Calculations on pyridine adsorbed on GaN(10-10), with one F on each top Ga and one H on each top N (coverage 1.01 per nm², intact) with RPBE-D3//r2SCAN+rVV10 (remark: not checked against measurements) yield an electronic adsorption energy ΔE$_{ads}$, exothermic negative of -0.69 eV.
Calculations on ScBr$_{3}$ + SiF$_{2}$ → Sc(SiBrF$_{2}$)Br$_{2}$ (insertion, gas phase) with ωB97X-D3(BJ) (remark: a species has a lower isomer; the bond is only partly broken in the product) yield a Hirshfeld atomic charge q(Sc) in the product of 0.41 e and a Hirshfeld atomic charge q(Si) in the product of 0.37 e.
With LDA on r2SCAN+rVV10 geometries, we obtain for an MFM capacitor at V = 0 (film: Pca21 ZrO$_{2}$ (001), both electrodes: TiN (111) with Ti termination) (8 cation planes thick, rock-salt TiN strained to fit the film, abrupt single-domain model, polarization counted from cubic fluorite, with 1/2 O removed and 1/2 F added for each outermost cation at its top interface, polarized away from the top interface) (remark: not checked against measurements; a band edge is near the Fermi level in r2SCAN+rVV10, so carriers may spill into the film; electrons in the film probably pin an interface's barrier; a band edge is near the Fermi level in r2SCAN+rVV10, so carriers may spill into the film in the reference capacitor; electrons in the film probably pin an interface's barrier in the reference capacitor) a change in electron barrier height at the top interface relative to the stoichiometric interface of -0.07 eV.
Calculations on an O atom (bonded to 1 In, 1 Ga and 1 Zn at 1.82 to 2.06 Å) (the 3rd highest in coupling of 3 such) in amorphous 1:3:6 indium-gallium-zinc oxide (quenched structure 7, no defects) with r2SCAN meta-GGA (remark: such values missed their lab check; a learned potential made the glass) yield a C_Q(¹⁷O) of 4.95 MHz and a quadrupole asymmetry parameter η of 0.59.
With LAK on r2SCAN geometries, we obtain for an In atom (bonded to 5 O; 3.73 Å from the defect) at an O vacancy with one H 2.1 Å away (charge -1; as H on metal; the missing O was bonded to 2 In and 1 Ga; the metals nearest to the vacant site are Ga at 1.6 Å, In at 2.0 Å, In at 2.2 Å, In at 3.7 Å and Ga at 3.7 Å) in amorphous In-Ga-O with In:Ga = 1:1 (remark: such values missed their lab check, which had only other elements; a learned potential made the glass; it may ionize in a larger cell; metals trap two of the electrons, and in HSE06 such forms are almost never as stable as charge +1) a nuclear quadrupole interaction constant C_Q(¹¹⁵In) of 233 MHz.
With HISS, we obtain for interstitial Ga near the a-SiO$_{2}$/a-InGaZnO$_{4}$ interface in structure model 2 (0.5 Å into the amorphous InGaZnO4 from interface 2, bonded to 5 O at charge +3, bonded to 1 In + 3 O at charge +1, Fermi level at the VBM of amorphous InGaZnO4, against α-Ga) (remark: one site in one model; includes a wider rearrangement of the stack; not converged with the cell's size; a hybrid's energy for a metal is a doubtful reference; not checked against measurements) a formation energy (q = +1) of -3.20 eV.
With DD-r2SCAN, we obtain for a defect pair of an Ag dopant on a Zn site and an Al dopant on a Zn site (Ag$_{Zn}$–Al$_{Zn}$) in zinc-blende ZnS (lowest-energy configuration for each charge state) (remark: not checked against measurements) a lowest eigenvalue of the elastic dipole tensor in charge state 0 (positive for lattice expansion) of 3.6 eV, an intermediate eigenvalue of the elastic dipole tensor in charge state 0 (positive for lattice expansion) of 3.8 eV and a maximum eigenvalue of the elastic dipole tensor P$_{ij}$ for q = 0 (positive = expansive) of 4.0 eV.
With binary-encounter-Bethe (BEB) theory on Hartree-Fock orbitals with an ωB97M-V threshold, we obtain for gaseous Fe(acac)3 (name: tris(acetylacetonato)iron) (remark: not checked against measurements; its ionization threshold is unsure) a k$_{iz}$ (Maxwellian, T$_{e}$ = 2 eV) of 1.4e-15 m³/s, a k$_{iz}$ (Maxwellian, T$_{e}$ = 3 eV) of 9e-15 m³/s, a k$_{iz}$ (Maxwellian, T$_{e}$ = 5 eV) of 5.3e-14 m³/s and a k$_{iz}$ (Maxwellian, T$_{e}$ = 10 eV) of 2.8e-13 m³/s.
With r2SCAN molecular dynamics, we obtain for the recoil ejection of HfF5 from the surface of rearranged form of amorphous HfO2 with F, then modified (added HF: 6.7 per nm²) (kick along the outward normal to the group HfF5 as a whole with ligands that it shared with its neighbours, which has 2 Hf-F and 3 F-Hf bonds to the surface and whose Hf lies 1.62 Å below the highest atom, 1.19 nm² cell at 0 K) (remark: not checked against measurements; it probably comes clear as an ion, and the cost of making it neutral is counted; may be off, as the trajectory didn't conserve energy well; a learned potential made the glass) a kinetic energy left in the outward centre-of-mass motion of HfF$_{5}$ once free of the surface, estimated for a recoil of 12.83 eV of 0.13 eV.
Calculations on the aqueous cleavage of the Si-N bond of Si(OH)3-NHSi(NH2)3 (a cluster model of silicon nitride) by acid hydrolysis with H3O⁺ (3 further explicit waters, etchant at 1 mol/L, associative path) with r2SCAN-D4/SMD//B3LYP-D4 (remark: this method missed its lab check) yield a ΔG of the product complex vs. separated reactants (25 °C) of -58.9 kJ mol⁻¹.
Calculations on an O atom (bonded to 3 In and 1 Ga at 2.09 to 2.40 Å) in amorphous In-Ga-O with In:Ga = 1:2 (quenched structure 7, no defects) with HSE06 on r2SCAN geometries (remark: such values missed their lab check; a learned potential made the glass) yield a C_Q(¹⁷O) of 3.85 MHz.
Calculations on an S atom (in F3S, which has no bond to the surface; bonded to 3 F) of reacted SF6 (split into F3S (with no bond to the surface) and 3 × F (on Al)) on adsorbate-free Al(111) (surface coverage 0.91 nm⁻²) with r2SCAN ΔSCF on r2SCAN+rVV10 geometries (remark: its lab check passed, but had no case like this; other products may be lower; a charge-transfer final state, so the main line may lie higher) yield a S 2p3/2 core-level binding energy relative to E$_{F}$ (calibrated against one experimental peak) of 166.50 eV.
Calculations on AlH(CH$_{3}$)Cl* → Al(CH$_{3}$)Cl* + H* on Al/Cu-terminated θ-CuAl$_{2}$(101) with optB88-vdW//rev-vdW-DF2 (remark: this method puts whole depositions too far uphill) yield a reaction energy with each species adsorbed separately of -0.07 eV.
Calculations on GeH$_{4}$ adsorbate on a clean In$_{0.5}$Ga$_{0.5}$As(110) substrate (0.69 intact molecules per nm²) with HSE06-D3//r2SCAN+rVV10 (remark: the same calculation in r2SCAN+rVV10 missed its lab check; the alloy is an ordered stand-in) yield an electronic adsorption energy ΔE$_{ads}$, exothermic negative of -0.46 eV.
Calculations on the free-standing (110) film of zinc blende ZnO (F-43m) that is 10 cation layers thick (orientation referred to a 4.5 Å × 4.5 Å × 4.5 Å cell, 2×2 periodic cell, after adsorption of 3 H$_{2}$O per 58 Å² on each face) with PBEsol on r2SCAN+rVV10 geometries (remark: not checked against measurements) yield a ΔE vs. bulk WZ (P63mc) + free H$_{2}$O at 0 K of 22.8 meV per cation and a bulk energy of the source polymorph relative to wurtzite (P63mc) of 13.9 meV per cation.
Calculations on a defect pair of a Si-on-C antisite defect and a vacant C site (Si$_{C}$–Va$_{C}$) in 4H-SiC (lowest-energy configuration for each charge state) with HSE06 hybrid DFT (remark: not checked against measurements) yield a formation energy relative to the unstrained crystal at -1.5% hydrostatic volume strain, charge +1, Fermi energy at the valence band edge of 280 meV, a formation energy relative to the unstrained crystal at +1.5% hydrostatic volume strain, charge +1, Fermi energy at the valence band edge of -285 meV, a strain-induced shift in formation energy under -2% in-plane biaxial strain on (001), q = +1, E$_{F}$ = E$_{VBM}$ of 560 meV, a formation enthalpy change of the defect in charge state +1 with uniaxial loading along [100] to -1% strain, preferred orientation, Fermi energy at the valence-band edge of 60 meV and a formation enthalpy change of the defect in charge state +1 with uniaxial loading along [100] to +1% strain, preferred orientation, Fermi energy at the valence-band edge of -158 meV.
With rev-vdW-DF2, we obtain for MoCp2Cl2 adsorbed on Mo(110) precovered with 5.7 CH3 per nm² (in-plane cell area 1.75 nm²) (remark: an adsorbed state may be short-lived) a net QTAIM charge on the adsorbate of -1.54 e, a ΔWF on adsorption of 0.29 eV and a harmonic ν$_{max}$ of the adsorbate of 3158 1/cm.
Calculations on the reaction Ir(C2H4)2(Cp)* → Ir(cyclo[CCHCHCHCH])(C2H4)2* + H* on Ir(211) precovered with 7.7 CO per nm² (in-plane cell area 1.82 nm²) with r2SCAN+rVV10//rev-vdW-DF2 (remark: the same calculation in rev-vdW-DF2 missed its lab check on clean surfaces' barriers; the barrier may be far too high, as the top wasn't joined to the reactant; no saddle, as the path falls straight to the products) yield an energy barrier of the proposed pathway from the adsorbed reactant of 1.17 eV.
Calculations on a defect pair of an As dopant on a Ge site and a vacant O site (As$_{Ge}$–Va$_{O}$) in rutile GeO$_{2}$ (charge 0, spin 1/2, about Cs symmetry, nucleus: O with 2 Ge at 1.83 to 1.92 Å and 1 As at 1.97 Å, 1.92 Å from the atom with the most spin) with HSE06 hybrid DFT (remark: this charge is never the stable one) yield a PAW-sphere p spin population of the atom of 0.070 electrons.
Calculations on gold cluster (n = 6) on a monolayer MoTe$_{2}$ support (most stable structure located, not reacted with the substrate) with r2SCAN+rVV10 (remark: this method missed its lab check; the program warned about an electronic state; the flat form isn't level) yield an adatom detachment energy (one atom, final state an isolated adatom) of 1.96 eV.
Calculations on Be on In's site in In3AlAs4 (space group P-43m) (an ordered alloy) with DD-RSH-CAM + a hydrogenic model with r2SCAN's band mass (remark: spin-orbit coupling matters here, and is left out; this method missed its lab check) yield an acceptor level (0/−) above E$_{v}$ of 0.04 eV and an acceptor level (0/−) below E$_{c}$ of 1.11 eV.
With r2SCAN meta-GGA, we obtain for interstitial Co in α-Al2O3 (space group R-3c) (charge +1, 2 unpaired electrons) a Co–O distance to the 6 nearest O neighbors of 2.05 Å, a Co–O stretching force constant for the 6 nearest O neighbors of 7.4 eV/Å², a Co–Al distance to the 2 nearest Al neighbors of 2.18 Å and a Co–Al stretching force constant for the 2 nearest Al neighbors of 9.9 eV/Å².
Calculations on polar o-Hf$_{0.5}$Zr$_{0.5}$O$_{2}$ co-doped on the cation sublattice with Mg (3.12%) and Ta (6.25%) (zero stress, one Zr$_{15}$Hf$_{14}$Ta$_{2}$MgO$_{64}$ special quasirandom structure (SQS)) with DFT (PBEsol) (remark: not checked against measurements) yield a mean high-frequency relative permittivity of 5.35.
Calculations on 5-atom Re cluster on the Pt(111) surface (no reaction with the surface) with r2SCAN+rVV10 (remark: this method missed its lab check; the program warned about an electronic state) yield an E$_{upright}$/heaped − E$_{flat}$ of -0.36 eV.
Calculations on a Zn atom (neighbours O at 1.94, 2.03, 2.05 and 2.18 Å; nearest metal Zn at 2.94 Å; 5.17 Å from the defect) at an O vacancy holding one H (charge 0; as H on metal; the missing O was bonded to 2 Ga and 1 Zn; nearest metals Ga at 1.8 Å, Ga at 1.8 Å, Zn at 1.9 Å, Zn at 3.3 Å and Zn at 3.4 Å) in amorphous Ga-Zn oxide (Ga:Zn = 1:5) with LAK on r2SCAN geometries (remark: a learned potential made the glass; it may ionize in a larger cell; this form is never the stable one in HSE06) yield a s-channel spin population in the atom's projector augmented-wave sphere of 0.002 electrons, an atomic p spin population (PAW sphere) of 0.002 electrons and a d component of the site-projected spin magnetisation (PAW sphere) of 0.002 electrons.
Calculations on a Pt dopant on a Sn site (Pt$_{Sn}$) in cassiterite (SnO$_{2}$) (total spin moment of 1 μB in the +1 charge state and 0 μB in the 0 charge state) with HISS (remark: such barriers missed their lab check, and real ones can be far lower) yield a height of the crossing point above the initial-state minimum in the configuration coordinate diagram, electron capture at q = +1 of 1.18 eV, a Marcus electron-capture barrier, q = +1 of 1.43 eV, a classical barrier for hole capture at charge state 0 (configuration-coordinate diagram) of 0.04 eV and a ΔE$_{b}$ for h⁺ capture (Marcus), initial charge state 0 of 0.03 eV.
Calculations on the reaction Zn(CH3)2(g) → ZnCH3* + CH3* (dissociative adsorption; ZnCH3 goes to the As atom and CH3 to the Ga atom) at two top atoms that face each other across a trough (bare Ga and bare As) on clean (110) face of GaAs (A = 1.35 nm² per surface cell) with transition-state theory on RPBE//r2SCAN+rVV10 (remark: r2SCAN+rVV10 missed its lab check on barriers) yield a log10 of the rate in s⁻¹ per unoccupied site for gas-phase reactant at 1 Torr crossing the barrier at 400 °C of -1.3, a log10 of the rate in s⁻¹ per unoccupied site for gas-phase reactant at 1 Torr crossing the barrier at 550 °C of -0.7 and a log10 of the rate in s⁻¹ per unoccupied site for gas-phase reactant at 1 Torr crossing the barrier at 700 °C of -0.2.
With ωB97M-V//ωB97X-D3(BJ), we obtain for the gas-phase silylation reaction MoO$_{2}$I$_{2}$ + SiHCl$_{3}$ → MoO$_{2}$(SiCl$_{3}$)I + HI an Eckart tunnelling factor κ at 100 °C for the highest TS of 1.1, an Eckart tunnelling factor κ at 200 °C for the highest TS of 1, an Eckart tunnelling factor κ at 300 °C for the highest TS of 1 and an Eckart tunnelling factor κ at 400 °C for the highest TS of 1.
Calculations on an ordered monolayer of the thiol C6HF5S (R-SH → RS* + ½ H2, R = pentafluorophenyl) on bare W(110) substrate with BEEF-vdW on rev-vdW-DF2 geometries (remark: not checked against measurements; a small difference, which magnifies errors; at one density or more, a packing with broken molecules is lower, so the layer may not last) yield an incremental reaction energy per added molecule (2.83 → 3.54 nm⁻², negative if exothermic) of -2.8 eV and an incremental reaction energy per added molecule (3.54 → 4.04 nm⁻², negative if exothermic) of -1.8 eV.
Calculations on the reaction Rh(CH$_{2}$CHCH$_{2}$)$_{3}$* + H* → Rh(CH$_{2}$CHCH$_{2}$)$_{2}$* + CH$_{3}$CHCH$_{2}$* on the Rh(100) surface with harmonic transition-state theory on optB88-vdW//rev-vdW-DF2 (remark: the same calculation in rev-vdW-DF2 missed its lab check on barriers; a bond is so stretched that an adsorbate may be little more than its pieces; the saddle is only one stage's, and another may be higher; the barrier may be far too high, as the path may not begin at the reactant's lowest pose; the path may not begin at the reactant's pose; DFT didn't follow the whole path; the saddle is mainly another motion than the bond's breaking) yield a log10(k$_{f}$/s⁻¹) at 200 °C, per site at unit coverages of 0.1, a log10(k$_{f}$/s⁻¹) at 300 °C, per site at unit coverages of 2.3 and a log10(k$_{f}$/s⁻¹) at 400 °C, per site at unit coverages of 3.9.
With HSE06-D3(BJ)//r2SCAN+rVV10, we obtain for the etch step SF4(g) → F (on 1 Mg) + SF3 (on 2 Mg and 1 O), with the surface's Mg-O parted (SF4 breaking its S-F bond) on bare MgO(100) (1.41 nm² cell) (remark: not checked against measurements; a barrierless path may exist; the path starts from an adduct; the saddle covers only a later part of the step) an energy barrier from the adsorbed reactants to the transition state of 0.57 eV and an energy of the transition state with respect to the infinitely separated reactants of -0.76 eV.
Calculations on hydrogen-occupied oxygen vacancy (one H) in a-In-Ga-Mg-O, metal atomic ratio In:Ga:Mg = 1:1:1 (charge -1, H coordinated by Ga at 1.57 Å and Mg at 2.41 Å, nearest-neighbour O of H at 2.58 Å) with r2SCAN meta-GGA (remark: a learned potential made the glass; this method's wavenumbers just missed their lab check) yield an ω$_{max}$ of H (harmonic) of 1857 1/cm and a Bader charge of H of -0.48 e.